DFT results

Formula  Space group  System  Method  Remark  Result
HfO2 on GaN(0001)  -  O atom (bonded to 2 Hf at 1.95 to 2.05 Å with an angle of 103°; 1.8 Å into the amorphous HfO2 from the interface at the N face (000-1) of GaN) in a stack  hybrid DFT (HSE06)  one small model of the interface  IAO partial charge on O in the ground state -0.77 e
the gas-phase dissociation HBr → Br + H  -  -  CCSD(T)//ωB97X-D3(BJ)  not checked against measurements  BDE at 0 K 3.67 eV
Hf in place of Nb at the 180° domain wall on (11-20) in R3c LiNbO3  -  the Y wall, charge -1, defect at (0, 0, 0) of the non-polar parent's rhombohedral cell, one defect per 82 Å² of wall  r2SCAN+rVV10  not checked against measurements; uncorrected for its images' field, which can attract the wall  easier-direction activation barrier for a domain-wall step across the defect 0.153 eV; barrier to the wall stepping through the defect in the less favorable direction 0.153 eV; overall energy barrier for the domain wall to pass the defect, easier direction 0.304 eV; overall migration barrier of the domain wall past the defect in the harder direction 0.305 eV
a-InGaZnO (In:Ga:Zn = 2:2:1)  -  H atom (neighbours In at 1.72 Å (which has 5 O); nearest O at 2.38 and 2.66 Å) at interstitial H (charge -1; as H on metal; nearest metals In at 1.7 Å, Ga at 2.5 Å, Ga at 2.6 Å, Ga at 3.3 Å and Ga at 3.3 Å)  DFT (r2SCAN)  such values missed their lab check, which had only other elements; a learned potential made the glass; the structure isn't a minimum in HSE06; usually not the lowest form at this charge  ²H quadrupolar coupling constant (C_Q) 0.057 MHz; asymmetry ηQ of the quadrupole coupling tensor 0.25
fully strained (unrelaxed in-plane) epitaxial V layer on Rh(100)  -  -  rev-vdW-DF2  the same calculation in r2SCAN+rVV10 missed its lab check on wetting; a layer relaxed to another structure in this method  incremental formation energy per atom of layer 2 vs. unstrained bulk metal -0.15 eV; incremental formation energy per atom of layer 3 vs. unstrained bulk metal 0.25 eV
C14 Os2Y  P63/mmc, #194  r2SCAN structure  r2SCAN + spin-orbit coupling + Boltzmann transport with a constant mean free path  not checked against measurements  transverse orbital magnetoresistance ratio averaged over three axes for field times mean free path of 100 T nm 1.2 %; transverse orbital magnetoresistance ratio averaged over three axes for field times mean free path of 1000 T nm 45 %; longitudinal orbital magnetoresistance Δρ/ρ at Bℓ = 100 T nm, averaged over three axes 0.44 %; longitudinal orbital magnetoresistance Δρ/ρ at Bℓ = 1000 T nm, averaged over three axes 13 %
a-InGaZnO (In:Ga:Zn = 3:1:2)  -  O atom (bonded to 1 In and 2 Ga; 2.74 Å from the defect) at an O vacancy holding two H (charge +2; as one H on metal and a hydroxyl; the missing O was bonded to 2 In and 1 Ga; nearest metals Ga at 1.8 Å, In at 2.2 Å, In at 2.4 Å, Ga at 3.4 Å and Zn at 3.5 Å)  HSE06 on r2SCAN geometries  such values missed their lab check; a learned potential made the glass  ¹⁷O NMR quadrupolar coupling parameter C_Q 4.65 MHz
MoCl5 adsorbed on NH-precovered Mo(110) with 10.7 NH per nm²  -  1.12 nm² cell  RPBE//rev-vdW-DF2  the same calculation in rev-vdW-DF2 missed its lab check on clean surfaces; the layer rearranges into a higher form than its reference, and a lower one may exist; an adsorbed state may be short-lived; it may split as it lands  coverage-induced change in adsorption energy from the clean surface (positive if weaker) 3.27 eV